Computed values

* Te2MoO9 (Cmmm): HSE06 calculated VBM–CBM gap 1.3 eV